Calculated properties

compound & space group & system & functional & result \\
\hline
beta-tetrabromogermane & - & at 3 GPa & r2SCAN+D3(BJ) & d_max from Br to its first coordination shell 2.271 angstrom; volume change -18.01 % \\
Cs₂Pb₂ClBr₅ & #42 & -2.4% biaxial strain in the (010) plane & DFT (PBEsol) & d_max from Br to its first coordination shell 3.011 angstrom; strain perpendicular to the (010) plane 1.187 % \\
In₂BrI & #8 & -1% biaxial strain in the (001) plane & DFT-LDA & d_max from Br to its first coordination shell 3.249 angstrom; strain perpendicular to the (001) plane 1.074 % \\
Ru₂Cl₅Br & #38 & +3% biaxial strain in the (001) plane & PBE+D3(BJ) & d_max from Br to its first coordination shell 2.486 angstrom; strain perpendicular to the (001) plane -1.524 % \\
Th₂N₂BrCl & #11 & -1.5% biaxial strain in the (001) plane & r2SCAN meta-GGA & d_max from Br to its first coordination shell 4.248 angstrom; strain perpendicular to the (001) plane 0.976 % \\
BiCrS₂Br₂ & #25 & - & rev-vdW-DF2 & d_max from Br to its first coordination shell 2.912 angstrom \\
Sn₂AsBr & #31 & +1% biaxial strain in the (010) plane & rev-vdW-DF2 & d_max from Br to its first coordination shell 2.923 angstrom; strain perpendicular to the (010) plane -0.633 % \\